Calculated properties

crystal & symmetry & case & theory & remark & result \\
\hline
MgY2Se3 & I4/mmm & - & HSE & - & D(E) averaged from about 0.2 eV below to about 0.2 eV above E$_{F}$ 0.258 states/eV per atom \\
AgI & P63mc & neutral Ag vacancy (site 2 of 2), 32-atom cell, I-rich & r²SCAN+D3(BJ)-ATM & doubtful: it includes the strain energy of another functional's geometry & E$_{form}$ -0.01 eV \\